## clean Rh(111), F atom (bonded to Ta, and to Rh of the surface; one of 2 alike) of intact adsorbed TaF5, θ = 1.01 nm⁻²
RPBE ΔSCF on r2SCAN+rVV10 geometries results
remark: its lab check passed, but had no case like this
core-level F 1s binding energy (from the Fermi level, calibrated to one measured line): 684.01 eV

## amorphous SiO2 surface at a coverage of 4.1 F atoms per nm², surface F atom (bonded to Si, and to Hf of the adsorbate; 0.5 Å below the adsorbate-free surface's top heavy atom) beside intact adsorbed HfCl4, θ = 0.69 nm⁻²
PBEsol ΔSCF on r2SCAN+rVV10 geometries results
remark: its lab check passed, but had no case like this; one small patch, and a learned potential made the glass; the surface is metastable, as it has a lower form
core-level F 1s binding energy (from the vacuum level of the adsorbate-free surface, calibrated to one measured line): 693.62 eV

## (0001) surface of β-Si3N4 with NH2 and NH coverages of 6.0 and 6.0 nm⁻², F atom (in F5H5HfN3W; bonded to W) of the adsorbed product of the step Hf-N-H* + WF6 → Hf-N-WF5* + HF (earlier: HfCl4 binds at N-H and loses Cl as HCl, then NH3 replaces the grafted group's Cl with NH2, releasing HCl (three times)), θ = 0.67 nm⁻²
r2SCAN ΔSCF on r2SCAN+rVV10 geometries results
remark: its lab check passed, but had no case like this; the product may have lower forms
core-level F 1s binding energy (from the vacuum level of the adsorbate-free surface, calibrated to one measured line): 687.61 eV

## amorphous Al2O3 with 7.2 F per nm², surface F atom (bonded to Al; 0.5 Å below the surface's top heavy atom; one of 2 alike)
PBEsol ΔSCF on r2SCAN+rVV10 geometries results
remark: its lab check passed, but had no case like this; one small patch, and a learned potential made the glass; the surface is metastable, as it has a lower form
core-level F 1s binding energy (from the vacuum level, calibrated to one measured line): 690.52 eV

## clean NiSi(010) surface (indexed in Pnma with b as the shortest axis), F atom (bonded to N; one of 3 alike) of intact adsorbed NF3, θ = 0.89 nm⁻²
PBEsol ΔSCF on r2SCAN+rVV10 geometries results
remark: its lab check passed, but had no case like this; the thin slab distorts; the surface is metastable, as it has a lower form; at best metastable, as a reacted form is lower
core-level F 1s binding energy (from the Fermi level, calibrated to one measured line): 686.42 eV

## bare Ir(111), F atom (bonded to S; F-S 1.57 Å; one of 2 alike) of intact adsorbed SF4, coverage 0.98 per nm²
r2SCAN ΔSCF on r2SCAN+rVV10 geometries results
remark: its lab check passed, but had no case like this; at best metastable, as a reacted form is lower
core-level F 1s binding energy (from the Fermi level, calibrated to one measured line): 686.42 eV

## p(2×1)-O/Mo(110) (0.5 ML, threefold hollow), F atom (bonded to 2 Mo of the surface; one of 2 alike) of reacted SF6 (split into F3S (on O) and 3 × F (on Mo)), θ = 0.89 nm⁻²
RPBE ΔSCF on r2SCAN+rVV10 geometries results
remark: its lab check passed, but had no case like this; other products may be lower
core-level F 1s binding energy (from the Fermi level, calibrated to one measured line): 683.97 eV

## bare Ru(0001), F atom (bonded to C, and to Ru of the surface) of intact adsorbed CH3F, coverage 0.99 per nm²
RPBE ΔSCF on r2SCAN+rVV10 geometries results
remark: its lab check passed, but had no case like this
core-level F 1s binding energy (from the Fermi level, calibrated to one measured line): 686.29 eV

## gaseous hexafluorobutadiene (C4F6), F atom (bonded to C; F-C 1.35 Å; one of 2 alike), in the isolated-molecule limit
r2SCAN ΔSCF on r2SCAN+rVV10 geometries results
core-level F 1s binding energy (from the vacuum level, calibrated to one measured line): 693.71 eV
core-level F 1s binding-energy shift (relative to F bonded to H in gaseous HF): -0.60 eV
initial-state part of the F 1s shift (relative to F bonded to H in gaseous HF): 1.25 eV
final-state (screening) part of the F 1s shift (relative to F bonded to H in gaseous HF): -1.85 eV

## fluorinated m-HfO2(-111) at a coverage of 18.3 F atoms nm⁻², F atom (bonded to 2 Hf of the surface) of reacted F2 (split into 2 × F (on Hf)), θ = 0.76 nm⁻²
PBEsol ΔSCF on r2SCAN+rVV10 geometries results
remark: its lab check passed, but had no case like this; the surface is metastable, as it has a lower form; other products may be lower
core-level F 1s binding energy (from the vacuum level of the adsorbate-free surface, calibrated to one measured line): 692.52 eV

## Si(100)-(2×1), with one OH and one H on each dimer, and every OH on the same side of the row, F atom (in F4S, which has no bond to the surface; bonded to S; accepting an H bond from O; one of 2 alike) of reacted SF6 (split into F4S (with no bond to the surface) and 2 × F (on Si)), coverage 0.85 per nm²
PBEsol ΔSCF on r2SCAN+rVV10 geometries results
remark: its lab check passed, but had no case like this; other products may be lower
core-level F 1s binding energy (from the vacuum level of the adsorbate-free surface, calibrated to one measured line): 689.87 eV

## bare C54-TiSi2(001), F atom (bonded to Ti of the surface; one of 2 alike) of reacted MoF6 (split into F4Mo (on Si and Ti) and 2 × F (on Ti)), coverage 0.64 per nm²
RPBE ΔSCF on r2SCAN+rVV10 geometries results
remark: its lab check passed, but had no case like this; the thin slab distorts; the surface is metastable, as it has a lower form; other products may be lower
core-level F 1s binding energy (from the Fermi level, calibrated to one measured line): 683.57 eV